Calculated properties

Q: What does DFT-r2SCAN give for neutral antisite Al on the Ag sublattice (site 1 of 2) in monoclinic AlAg (space group P2$_1$/m, monoclinic) (32-atom cell)?
A: The mean outward relaxation of the nearest neighbours around the defect is -0.004 angstrom and the largest host-atom relaxation distance is 0.096 angstrom.

Task: estimate the DFT-HSE06 result for the (11$\bar{2}$0) surface of rhombohedral BiCuS$_2$ (space group R$\bar{3}$m, rhombohedral) (8.3 Å film).
Answer: CBM depth below vacuum 3.22 eV

Q: What does MS0 give for a neutral In vacancy (site 6 of 6) in monoclinic In$_3$N$_2$As (space group Cm, monoclinic) (36-atom cell)?
A: The density of states N(E) averaged over approximately E$_F$ ± 0.4 eV is 0.107 states/eV per atom.

Q: What does DFT-PBEsol give for the (110) surface of orthorhombic IrZrHf$_2$N (space group Cmcm, orthorhombic) (6.2 Å film) (remark: doubtful)?
A: The density of states N(E) averaged over approximately E$_F$ ± 0.2 eV is 0.516 states/eV per atom.

Q: What does DFT-r2SCAN give for the (11$\bar{2}$0) surface of rhombohedral Zr$_4$Hf$_2$Sc (space group R$\bar{3}$m, rhombohedral) (4.8 Å film)?
A: The surface energy is 1.72 J/m².

Q: What does DFT-PBEsol give for Cl on the Se site (site 2 of 2) in a sheet of Mo$_4$S$_5$Se$_2$Te (1 in 8)?
A: The energy of substitution is 0.91 eV.

Q: What does DFT-r2SCAN give for the (110) surface of CuAu5Sn4 (space group I4) (5.9 Å film)?
A: The work function Φ is 4.38 eV.

Task: estimate the TM result for Cu substituting for Ni in NbNi2Si2 (space group I4/mmm) (1 in 10).
Answer: density of states N(E) averaged over approximately E$_F$ ± 0.4 eV 0.491 states/eV per atom